Formula & Space group & Theory & Volumetric mass density [g cm⁻³] & N(EF) [per eV per atom] \\
\hline
Pr3SnC & Pm-3m & DFT-r2SCAN & 6.71 & 0.392 \\